Computed values

| Formula | System | Method | Remark | Result |
|---|---|---|---|---|
| SiO2(101) (α-cristobalite, 4.9 single silanols/nm²) | reaction Zr-O-H* + SiH3(NiPr2) → Zr-O-SiH3* + HNiPr2 (next cycle's ligand exchange; following O-H* + ZrCl4 → O-ZrCl3* + HCl and then O-ZrCl3* + H2O → O-ZrCl2(OH)* + HCl and then O-ZrCl2(OH)* + H2O → O-ZrCl(OH)2* + HCl and then O-ZrCl(OH)2* + H2O → O-Zr(OH)3* + HCl; the grafted Zr is bonded to one O and one OH of the surface), simulation box cross-sectional area: 1.63 nm2 | rev-vdW-DF2//r2SCAN+rVV10 | not checked against measurements | adsorption energy before reaction (negative if bound) -0.94 eV; reaction energy (from the separated reactants to the separated products) -0.74 eV |
| Ge(111) with a monolayer of H (one on each outermost Ge atom) | etch step (*Ge)SiH(OH)2 + H2O(g) → *GeH + SiH(OH)3(g) (H2O breaking the last Si-Ge back bond), simulation box with 1.25 nm² in-plane area | rev-vdW-DF2//r2SCAN+rVV10 | not checked against measurements | adsorption energy before reaction (negative if bound) -0.40 eV; reaction energy (from the separated reactants to the separated products) -0.63 eV; reaction energy (from the separated reactants to the adsorbed products, before desorption) -0.86 eV; desorption energy of the gaseous product 0.24 eV |